DFT results

r2SCAN gives Ti6ZnTe2(10-10) surface (P-62m) (film thickness 18.3 Å) a surface energy γ of 1.37 J/m^2.
PBEsol gives Cs4CrTe4(110) surface (I-42m) (film thickness 15.9 Å) a net magnetic moment μ of 0.22 Bohr magnetons per atom.
r²SCAN+D4+SOC predicts that Al2BP2As(100) surface (I-4m2) (film thickness 9.1 Å) has an IP of 5.11 eV.
AK13 gives Ir substituting for Mg in akimotoite (MgSiO3) (R-3) (1 in 14) a total spin moment ms of the cell of 0.998 μ_B.
r2SCAN predicts that the (110) surface of Sc5Pt4Sn (P4/mmm) (9.2 Å film) has an E_vac − EF of 3.68 eV.
optB88-vdW predicts that Ti4NbGa3(100) surface (I4/mmm) (film thickness 10.9 Å) has a density of states N(E) averaged over approximately EF ± 0.2 eV of 0.890 states/eV per atom.
r2SCAN gives a Ta atom occupying a Mo lattice site (Ta_{Mo}) in W3MoCrN5 (P3m1) (1/4 substitution) a density of states N(E) averaged over approximately EF ± 0.4 eV of 0.595 states/eV per atom.
HSE06 gives Na4GaI5(100) surface (C2/m) (film thickness 13.1 Å) an IP of 5.55 eV.
r2SCAN gives Hf4CN3(10-10) surface (P-3m1) (film thickness 10.9 Å) a surface energy γ of 2.43 J/m^2.
r2SCAN predicts that a Cl atom occupying a S lattice site (Cl_{S}) (next to 1 Bi and 2 In) in Bi2InS4I (C2/m) (1/24 substitution) has a calculated maximum gap around the Fermi energy of 1.543 eV and a calculated E_gap (HOMO-LUMO) of 0.000 eV.
r2SCAN gives the (100) surface of In2AlAs2Sb (I-4m2) (10.8 Å film) an IP of 4.87 eV.
r2SCAN gives In6GaAs3Sb4 (P1) an a of 4.454 Å, a cell parameter along the b axis of 9.969 Å and a lattice parameter c of 10.91 Å.